Calculated properties

Al(CH3)3 on Al/Ni-terminated NiAl(110) with 8.5 preadsorbed CO per nm², slab area 0.94 × 10⁻¹⁴ cm² per cell; optB88-vdW//rev-vdW-DF2 (remark: the same calculation in rev-vdW-DF2 missed its lab check on clean surfaces; it may split as it lands); adsorption energy (negative if bound): -0.55 eV
SiF2(ads) on a-HfO2, OH site density 6.7 /nm², adsorbed without dissociation, 0.84/nm²; ωB97M-V//r2SCAN+rVV10 (remark: not checked against measurements; one small patch, and a learned potential made the glass); adsorption energy (negative if bound): -1.29 eV
H2 on N(CH3)2/Mo(110) at a precoverage of 4.5 N(CH3)2/nm², slab area 1.12 × 10⁻¹⁴ cm² per cell; rev-vdW-DF2 (remark: this method missed its lab check on clean surfaces; it may split as it lands); adsorption energy (negative if bound): -0.06 eV
SiH4 on the 2×1 Ge(100) surface, each dimer half OH- and half H-terminated, with the OH ends all on one side of the row, adsorbed without dissociation, 0.78/nm²; ωB97M-V//r2SCAN+rVV10 (remark: not checked against measurements); adsorption energy (negative if bound): -0.35 eV
monomeric trimethylaluminum on bare RuAl(110), adsorbed without dissociation, 1.00/nm²; vdW-DF2 (remark: the same calculation in r2SCAN+rVV10 missed its lab check; counts from the monomer, though the vapour can be largely dimers); adsorption energy (negative if bound): -0.81 eV
NH3 on C(111):H (diamond, one H per topmost C), adsorbed without dissociation, 1.14/nm²; RPA@PBEsol//r2SCAN+rVV10 (remark: not checked against measurements); adsorption energy (negative if bound): -0.07 eV
XeF2 adsorbed on α-cristobalite SiO2(101) with 2.4 –OSi(CH3)3 and 2.4 –OH per nm², adsorbed without dissociation, 0.61/nm²; rev-vdW-DF2//r2SCAN+rVV10 (remark: not checked against measurements; distant slab atoms move, so it may depend on the cell's size; one of several forms of this termination; at best metastable, as a reacted form is lower in r2SCAN+rVV10); adsorption energy (negative if bound): -0.49 eV
O3 adsorbed on 4H-SiC(0001), with one OH on each top Si atom, coverage 1.02 per nm², intact; rev-vdW-DF2//r2SCAN+rVV10 (remark: not checked against measurements; the gap nearly closes, so it's sensitive to the cell and method; an idealized termination); adsorption energy (negative if bound): -0.22 eV
amorphous Si2N2O surface (NH2: 1.7 nm⁻², OH: 3.4 nm⁻², NH: 3.4 nm⁻²) with adsorbed WF6, adsorbed without dissociation, 0.85/nm²; ωB97M-V//r2SCAN+rVV10 (remark: not checked against measurements; one small patch, and a learned potential made the glass; the surface is metastable, as it has a lower form; a bond of the surface opens); adsorption energy (negative if bound): -1.22 eV
ethanethiol adsorbed on clean Cu(100), adsorbed without dissociation, 0.99/nm²; r2SCAN+rVV10 (remark: this method missed its lab check); adsorption energy (negative if bound): -1.08 eV
HF* on Si/Ti-terminated Ti5Si3(0001); optB88-vdW//rev-vdW-DF2 (remark: the same calculation in rev-vdW-DF2 missed its lab check; the program warned about an electronic state); adsorption energy (negative if bound): -0.55 eV
Mo(CO)6 over fluorinated β-Ga2O3(010) bearing F at 2.9 nm⁻² in terminal and 8.7 nm⁻² in bridging sites, adsorbed without dissociation, 0.73/nm²; HSE06-D3//r2SCAN+rVV10 (remark: not checked against measurements; the surface is metastable, as it has a lower form); adsorption energy (negative if bound): -0.92 eV
OsCp2 adsorbed on hydroxylated α-Al2O3(0001), with 15.3 bridging OH per nm², adsorbed without dissociation, 0.73/nm²; rev-vdW-DF2//r2SCAN+rVV10 (remark: not checked against measurements); adsorption energy (negative if bound): -0.72 eV
AlH2(CH2CHCH2)* on Al/Ir-terminated IrAl(110); r2SCAN+rVV10//rev-vdW-DF2 (remark: the same calculation in rev-vdW-DF2 missed its lab check; a bond is so stretched that an adsorbate may be little more than its pieces); adsorption energy (negative if bound): -4.26 eV; formation energy (against Al(s), CH4(g) and H2(g)): 0.25 eV
SiMe2(NMe2)2 adsorbed on a free monolayer of h-BN, coverage 0.74 per nm², intact; RPBE-D3//r2SCAN+rVV10 (remark: not checked against measurements); adsorption energy (negative if bound): -0.49 eV
NMe3 adsorbed on bare C54-TiSi2(001), adsorbed without dissociation, 0.64/nm²; r2SCAN+rVV10 (remark: not checked against measurements; the thin slab distorts; the surface is metastable, as it has a lower form); adsorption energy (negative if bound): -1.29 eV